Calculated properties

PBE+D3(BJ) run on HfPtSe4 (space group No. 12) finished: smallest first-neighbour distance of selenium = 2.553 Å, longest Se–X distance (X = first-shell neighbor) = 2.670 Å
DFT-PBEsol run on Cr3MnSe4 (space group P2/m) finished: smallest first-neighbour distance of selenium = 2.507 Å, longest Se–X distance (X = first-shell neighbor) = 2.572 Å
DFT-PBEsol run on SbVSe2Te2 (space group P2/m) finished: smallest first-neighbour distance of selenium = 2.458 Å, longest Se–X distance (X = first-shell neighbor) = 2.770 Å
DFT (r2SCAN) run on KFeSe2 (space group No. 15) finished: smallest first-neighbour distance of selenium = 2.358 Å, longest Se–X distance (X = first-shell neighbor) = 2.365 Å